compound	symmetry	functional	result
Ba3P3O10Br	P212121, no. 19	r2SCAN meta-GGA	field gradient Vzz (Br) -4.35 ×10²¹ V/m²; field gradient's asymmetry (Br) 0.41; quadrupole coupling size (Br) 32.5 MHz; highest NQR line (Br) 16.7 MHz
KHg(SCN)3	P21/m, no. 11	r2SCAN meta-GGA	bulk over shear modulus 2.40; longitudinal sound speed 2.56 km/s; transverse sound speed 1.33 km/s; mean sound speed 1.48 km/s; Debye temperature 160 K; minimum lattice thermal conductivity 0.38 W/(m K)
Sc2MgBi	P4/mmm, no. 123	r2SCAN meta-GGA	absorption of a small sphere in water (400 to 700 nm) 13 μm²/μm³; absorption of a small sphere in water (700 to 1350 nm) 2.7 μm²/μm³
SrCo3Si7	R-3c	r2SCAN meta-GGA	permittivity at 633 nm (ε1) 15; permittivity at 633 nm (ε2) 21
LaYFe2Ge4	Pm, no. 6	r2SCAN meta-GGA	mean Bader charge (La) 1.46 e; mean Bader charge (Y) 1.69 e; mean Bader charge (Fe) -0.10 e; mean Bader charge (Ge) -0.74 e
C2H18MnN2O12S2	P-1, no. 2	r²SCAN+U+rVV10	electrons per atom (filled shells, C 2p) 2.9; band centre from the valence band top (filled shells, C 2p) -6.02 eV; electrons per atom (filled shells, S 3p) 1.2; band centre from the valence band top (filled shells, S 3p) -6.95 eV; electrons per atom (filled shells, O 2p) 5.0; band centre from the valence band top (filled shells, O 2p) -4.12 eV
WMo3Se2S6	P-6m2	r²SCAN+rVV10 shifted to the HSE06 gap	refractive index at 589 nm (across c) 4.99; refractive index at 589 nm (along c) 3.24
Au5ZnGa	Cmcm, no. 63	r2SCAN meta-GGA	resistivity times mean free path along worst axis 13.9 ×10⁻¹⁶ Ω m²
K2NaInCl6	P21/c, no. 14	r²SCAN+rVV10 shifted to the HSE06 gap	onset of direct absorption at 1 per μm 5.25 eV; calculated onset above band gap 0.15 eV; onset of direct absorption at 10 per μm 5.54 eV; direct absorption at 589 nm 0.00 per μm; efficiency of an ideal solar cell 0.5 μm thick by direct absorption 0.0 %
CoRh4Zn2Sn	P4/mmm	r2SCAN meta-GGA	field gradient Vzz (Co) -13.1 ×10²¹ V/m²; field gradient's asymmetry (Co) 0.00; quadrupole coupling size (Co) 133 MHz; highest NQR line (Co) 28.4 MHz; field gradient Vzz (Rh) 1.00 ×10²¹ V/m²; field gradient's asymmetry (Rh) 0.22
BaAg2Al3	C2/m, no. 12	r2SCAN meta-GGA	reflectance (450 nm) 63 %; reflectance (550 nm) 61 %; reflectance (633 nm) 64 %; reflectance (650 nm) 66 %
Dy(OH)2Br	P21/m, no. 11	r²SCAN+rVV10 shifted to the HSE06 gap	refractive index at 589 nm (nearly perpendicular to the bc plane) 1.87; refractive index at 589 nm (along b) 1.94; refractive index at 589 nm (at 4° from c) 1.96